Computed values

strained cells' stresses (r2SCAN) gives InGa4AlN6 [#25] (temperature: 300, bands: hse06, carriers: holes, doping: 19) a longitudinal modulus CL as entered in AMSET of 322 GPa. strained cells' stresses (r2SCAN+rVV10) predicts that Ca5Sb2Te2 [#64] has a longitudinal modulus CL as entered in AMSET of 72 GPa. strained cells' stresses (r2SCAN+rVV10) predicts that SnGe2Te3 [#8] has a longitudinal modulus CL as entered in AMSET of 71 GPa. strained cells' stresses (r2SCAN) predicts that Ag2ZnSiTe4 [#7] (temperature: 600, bands: hse06, carriers: electrons, doping: 19) has a longitudinal modulus CL as entered in AMSET of 69 GPa.